* tetragonal Ca₂HfRuO₆ [P4/mmm], on the lattice of Sr2HfRuO6: DFT (PBE) (remark: doubtful) density of states N(E) averaged over approximately E$_F$ ± 0.2 eV 0.248 states/eV per atom, spin polarization ratio near the Fermi energy -67.62 %, maximum atom-resolved spin moment 1.484 Bohr magnetons